Computed values

SevenNet-0 (machine-learned potential) predicts that orthorhombic CoCuNiRh (Pmm2) (ordering with Pmm2 symmetry, 100% of pairs unlike) has an energy relative to the Pmm2 order with 50% unlike pairs of -14.91 meV/atom.